Q: What does r2SCAN+rVV10 give for silicon at an interstitial site (Si_i) in 2H-MoS2?
A: The shortest Si–S bond length, q = -2 is 1.94 angstrom.

Task: estimate the rev-vdW-DF2//r2SCAN+rVV10 result for AlMe2Cl adsorbed on Si(100)-(2×1), with one OH and one H on each dimer, and every OH on the same side of the row (coverage 0.85 per nm², intact) (remark: not checked against measurements).
Answer: adsorption energy with respect to 1/2 (AlMe2Cl)2(g) -0.85 eV

Task: estimate the r2SCAN ΔSCF on r2SCAN+rVV10 geometries result for a Cl atom (bonded to Ti) of intact adsorbed TiCl4 on NiSi(010) (clean surface, Pnma indexing, b = shortest axis) (coverage 0.89 per nm²) (remark: its lab check passed, but had no case like this; the thin slab distorts; the surface is metastable, as it has a lower form; may be in another magnetic state; at best metastable, as a reacted form is lower).
Answer: Cl 2p3/2 core-level binding energy (CLBE, Fermi-level reference, aligned to one measured peak) 197.99 eV

Task: estimate the HSE06 (partly with r2SCAN force constants) + T-matrix and Boltzmann transport result for nitrogen on the oxygen site (N_O) in wurtzite BeO (neutral, 1 unpaired electron, 1e20 defects/cm³) (remark: the same calculation in r2SCAN missed its lab check; leaves out scattering by the defect's spin or reorientation).
Answer: mean phonon relaxation rate due to defect scattering at 3 THz 3.3 ns⁻¹, mean phonon relaxation rate due to defect scattering at 4 THz 12 ns⁻¹, mean phonon relaxation rate due to defect scattering at 6 THz 88 ns⁻¹, mean phonon relaxation rate due to defect scattering at 8 THz 130 ns⁻¹, mean phonon relaxation rate due to defect scattering at 12 THz 65 ns⁻¹ and mean phonon relaxation rate due to defect scattering at 16 THz 58 ns⁻¹

Task: estimate the scalar-relativistic r2SCAN result for an isolated pair of neutral Ar and Zr atoms (lowest electronic state found, classical scattering by the repulsive part of the potential, Zr striking Ar at rest, by laboratory energy) (remark: not checked against measurements).
Answer: nuclear stopping cross-section εn at an incident energy of 328 eV 593 eV Å², nuclear stopping cross-section εn at an incident energy of 985 eV 1050 eV Å², nuclear stopping cross-section εn at an incident energy of 3284 eV 1720 eV Å² and nuclear stopping cross-section εn at an incident energy of 9851 eV 2470 eV Å²

Q: What does r2SCAN with semicore states give for an O atom (bonded to 3 Ga at 1.87 to 2.08 Å) in amorphous Ga2O3 (defect-free, quenched sample 4) (remark: such values missed their lab check; a learned potential made the glass; the sign means little, as η is near 1)?
A: The C_Q(¹⁷O) is -4.40 MHz.

Task: estimate the CCSD(T)//PBE0-D3(BJ) result for the gas-phase reaction BiH2(NiPr2) → BiH + HNiPr2 (remark: not checked against measurements; the products need a change of spin).
Answer: enthalpy of activation, ΔH‡, at T = 298 K for one step 122.7 kJ mol⁻¹

Task: estimate the DFT (r2SCAN) result for an O atom (bonded to 3 Ga; 2.87 Å from the defect) at an O vacancy (charge +2; the missing O was bonded to 1 In, 2 Ga and 1 Zn; nearest metals Ga at 1.9 Å, Ga at 2.2 Å, Zn at 2.3 Å, In at 2.7 Å and Ga at 3.0 Å) in amorphous InGaZnO_x (In/Ga/Zn molar ratio 2/3/1) (remark: not checked against measurements; a learned potential made the glass; without the cell's charged background, about 0.2 eV higher per unit of positive charge; with the core hole its sign may differ).
Answer: O 1s binding energy shift in the initial-state approximation, relative to the O mean in the pristine film 0.26 eV and initial-state chemical shift of the O 1s XPS binding energy from the same atom's defect-free value -0.23 eV